Formula & Symmetry & System & Theory & Remark & Result \\
\hline
amorphous 1:3:6 indium-gallium-zinc oxide & - & O atom (bonded to 1 In and 3 Zn at 1.90 to 2.21 Å), quenched sample no. 8, free of defects & r2SCAN with semicore states & such values missed their lab check; a learned potential made the glass & electric quadrupole coupling constant C_Q of the O-17 nucleus -2.66 MHz \\
rutile GeO2 & P42/mnm & interstitial Co, in the growth that favours it most, with chemical potentials relative to the elements of 0 eV for Co & r2SCAN with HSE06 band edges & a lower state may be missing; not checked against measurements & charge-state +2 formation energy (EF at the VB maximum) -1.82 eV; charge-state +1 formation energy (EF at the VB maximum) 1.07 eV; midgap formation energy 1.94 eV \\
MgZn7Se8 & F-43m & Cr on Zn's site, an ordered alloy, on the 4b site with 4 Se neighbours at a mean 2.47 Å & r2SCAN & - & shortest Cr–Se bond length, q = -1 2.55 Å; off-center displacement of Cr (charge state -1) 0.00 Å \\
hydroxylated monoclinic ZrO2(-111) surface (4.5 bridging OH/nm²) & - & N atom (bonded to H, N and C; donating an H bond to O) of intact adsorbed benzotriazole, adsorbed at an areal density of 0.75/nm² & r2SCAN+rVV10 & at best metastable, as a reacted form is lower; a bond of the surface opens & N-H bond distance 1.09 Å; d(N–N) 1.33 Å; N-C bond distance 1.35 Å; hydrogen-bond distance from the donated H to the O acceptor 1.48 Å; z coordinate relative to the highest non-hydrogen atom of the slab without adsorbate 1.8 Å \\
MoC & P-6m2 & iron diffusion by exchange with a vacancy, occupying the Mo lattice site, associated with a missing Mo atom & r2SCAN & not checked against measurements; activation energies built on it missed their lab check & migration energy in the (001) plane 2.73 eV; upper bound on the migration barrier for three-dimensional diffusion 3.26 eV; peak energy of the highest impurity–vacancy exchange step, measured from the most strongly bound impurity–vacancy pair 1.84 eV \\
hydrogen diffusing along a symmetric Σ3 (112)[1-10] tilt boundary in FCC aluminum & - & - & PBEsol & the same calculation in r2SCAN missed its lab check & barrier to interstitial diffusion of H along [1-10] 0.04 eV; barrier to interstitial diffusion of H along [11-1] 0.19 eV \\
single Ta atom adsorbed at a close-packed step of Cu(100) & - & - & transition-state theory on r2SCAN+rVV10 & this method missed its lab check on barriers; the adatom is metastable, as it's lower once it enters or rearranges the surface; functionals disagree on its spin & hopping rate per path for step descent at 25 °C 7.9e-13 s⁻¹; hopping rate per path for step descent at 100 °C 7.1e-08 s⁻¹; hopping rate per path for step descent at 250 °C 0.032 s⁻¹; hopping rate per path for step descent at 400 °C 43 s⁻¹ \\
amorphous In-Zn mixed oxide with a molar In-to-Zn ratio of 2:1 & - & Zn atom (neighbours O at 1.93, 1.99 and 2.04 Å; H at 1.62 Å; nearest metal Zn at 2.81 Å; 1.62 Å from the defect) at an O vacancy holding one H (charge +1; as H on metal; the missing O was bonded to 2 In and 2 Zn; nearest metals Zn at 1.8 Å, Zn at 2.0 Å, In at 2.1 Å, In at 3.0 Å and In at 3.7 Å) & r2SCAN ΔSCF & not checked against measurements; a learned potential made the glass; includes a lasting rearrangement of the glass; without the cell's charged background, about 0.2 eV higher per unit of positive charge & ΔBE(Zn 2p) relative to the Zn mean in the defect-free film 0.48 eV \\